Q: What does r2SCAN give for ScAlSi (Cmcm)?
A: The ΔE_f is -0.6 eV atom⁻¹.